Calculated properties

Crystal, Case, Functional, Remark, Result
otherwise H-terminated Ge(110), "band of the rock of BH2 bonded to two Ge (mixed with the twist of BH2 bonded to two Ge; one mode per cell) at the reacting site after the step B2H6(g) → BH3* + BH3(g) (at two bonded surface atoms (bare Ge and bare Ge)), 1.4 nm² per periodic cell", r²SCAN+rVV10, the product may have lower forms, ω_harm 619 cm^-1; harmonic wavenumber ν̃ of the deuterated analogue (D instead of H) 466 cm^-1
4H-silicon carbide, "silver interstitial, 4H polytype, charge 0, spin 1/2, about Cs symmetry, nucleus: Si with 4 C at 1.87 to 1.90 Å and 1 Si at 2.55 Å, 2.55 Å from the atom with the most spin, mean of 2 alike", HSE06, this charge is never the stable one; the isotropic part lacks core polarization, ²⁹Si principal hyperfine coupling constant (smallest in magnitude) -29.6 MHz; intermediate-magnitude principal value of the ²⁹Si hyperfine tensor -29.8 MHz; ²⁹Si A-tensor eigenvalue of greatest magnitude -31.0 MHz